Simulation summary

At the hybrid DFT (HSE06) level, zinc orthotitanate (space group Imma, no. 74) shows a theoretical band gap of 3.2 eV. As measured, Zn2TiO4 (cubic inverse spinel, Fd-3m) has an optical gap of 3.44 eV (direct Tauc plot, phase assigned within multiphase powder, diffuse reflectance Tauc plot).
According to LAK, MgScNO (space group P4/mmm, no. 123) has a theoretical band gap of 1.5 eV.
At the PBEsol+DMFT level, RuTi2 (space group I4/mmm) shows a theoretical band gap of 0.0 eV.
According to hybrid DFT (HSE06), HgPb₃Se₃Te (space group R3m, no. 160) (at 8 GPa) (remark: doubtful) has a theoretical band gap of 0.3 eV.
At the vdW-DF-cx level, V2Al (space group Cmcm) shows a theoretical band gap of 0.0 eV.
According to GAM, NaPrSe₂ (space group R-3m, no. 166) has a theoretical band gap of 0.0 eV.
At the HISS level, Ti₆AgAu (space group Pm-3, no. 200) shows a theoretical band gap of 0.0 eV.
At the LC-ωPBE level, MgBiAsO₄ (space group Cm, no. 8) shows a theoretical band gap of 8.6 eV.
According to DFT (LDA), La₂AlSi₂ (space group Immm, no. 71) (on the lattice of La2InSi2) has a theoretical band gap of 0.0 eV.
At the rSCAN level, CaLaAgSe₃ (space group P2₁/m, no. 11) shows a theoretical band gap of 1.4 eV.
At the hybrid DFT (HSE06) level, Cu₈SeO₃ (space group F-43m, no. 216) shows a theoretical band gap of 2.1 eV.
At the hybrid DFT (HSE06) level, Ga₇Sb₅As₂ (space group R3m, no. 160) (at 2 GPa) shows a theoretical band gap of 0.3 eV.
At the optB86b-vdW level, ZrTiPd (space group P4/mmm, no. 123) shows a theoretical band gap of 0.0 eV.
At the DFT (r2SCAN) level, Ga3AlNSbAs2 (space group Pm) shows a theoretical band gap of 0.0 eV.
At the HSE06+D3(BJ) level, TiSnPtS₆ (space group R3, no. 146) (-1.2% biaxial strain in the (0001) plane) shows a theoretical band gap of 1.4 eV.
At the vdW-DF level, Hf₂TaVS₄Se₄ (space group C2/m, no. 12) shows a theoretical band gap of 0.0 eV.
According to sX-LDA, InSbS₂Se (space group P2₁/m, no. 11) has a theoretical band gap of 1.6 eV.
At the DFT-PBEsol level, Ti4FeNi (space group P4/mmm) shows a theoretical band gap of 0.0 eV.
According to hybrid DFT (HSE06), Ag₂BC₂ (space group I4/mmm, no. 139) has a theoretical band gap of 0.0 eV.
At the HSEsol level, ordered K₁.₅Na₀.₅Te (space group P-4m2, no. 115) shows a theoretical band gap of 2.7 eV.
At the hybrid DFT (HSE06) level, Ba₂RuZnO₆ (space group Fm-3m, no. 225) (+2% uniaxial strain along [111]) (remark: not the ground state; doubtful: the run may have ended in a false, metastable or unconverged electronic or spin state) shows a theoretical band gap of 0.0 eV.
According to rev-vdW-DF2, Ti₄CoPd (space group P4/mmm, no. 123) has a theoretical band gap of 0.0 eV.
At the DD-RSH-CAM level, RbKHgTe (space group I-4m2, no. 119) shows a theoretical band gap of 2.8 eV.
At the hybrid DFT (HSE06) level, manganese sulfide (space group I-4m2, no. 119) shows a theoretical band gap of 3.6 eV.